First-principles data

crystal; case; theory; remark; binding energy (positive if bound) relative to 2 separate atoms of interstitial H 5.0 Å into the Al0.25Ga0.75N (Fermi level at the VBM of GaN) [eV]; binding energy (positive if bound) relative to 2 separate atoms of interstitial H 5.0 Å into the Al0.25Ga0.75N (Fermi level at mid-gap of GaN) [eV]; binding energy (positive if bound) relative to 2 separate atoms of interstitial H 5.0 Å into the Al0.25Ga0.75N (Fermi level at the CBM of GaN) [eV]
an N vacancy with added 2 H near the interface of pseudomorphic Al0.25Ga0.75N on GaN(0001); 1.0 Å into the Al0.25Ga0.75N from interface 1, the Ga face, (0001), of GaN against Al0.25Ga0.75N; HSE06; "one site in one model; not checked against measurements"; -0.76; 1.37; 2.96